Simulation summary

formula & symmetry & method & volume [Å³ per atom] \\
\hline
Mg3 Ru2 Ti3 & P-62m & MACE-MPA-0 (machine-learned potential) & 17.3 \\